Calculated properties

Q: What does PET-OMat-S (machine-learned potential) give for AlNbN2 in I41/amd (remark: without LO-TO splitting)?
A: The top zone-centre optical mode is 672 1/cm.

Task: estimate the r2SCAN meta-GGA result for LiTa2 in P21/m (P = 15 GPa) (remark: without LO-TO splitting).
Answer: top zone-centre optical mode 521 1/cm